Simulation summary

In3GaSe2S2 (P3m1) by PET-OMat-S+D3(BJ) (machine-learned potential) -> K_0 30 GPa
W3SnS3Se5 (P3m1) by DFT (LDA) -> electronic DOS in a window of about ±0.4 eV centered on the Fermi energy 0.165 states/eV per atom